| crystal | space group | system | theory | remark | result |
|---|---|---|---|---|---|
| beta-silicon nitride | - | substitutional C on the Si site next to substitutional Ge on the Si site (CSi–GeSi), spin state with total moment 0 μB for defect charge -2 and 1 μB for defect charge -3, metastable form of the defect at charge -2 | HSE06 | one charge is never the lowest (negative U); one vibration describes it poorly; from an extrapolated curve; such barriers missed their lab check, and real ones can be far lower | non-radiative electron-capture barrier by Marcus theory, starting from charge state -2 0.33 eV |
| HfZrO4 | Pc | vacancy of Hf, net spin 1 μB at charge -3 and 0 μB at charge -4 | HSE06 | one charge is never the lowest (negative U); the carrier changes its orbital on the way; the host also self-traps holes; such barriers missed their lab check, and real ones can be far lower | Marcus barrier height for hole trapping at the defect with charge -4 0.01 eV |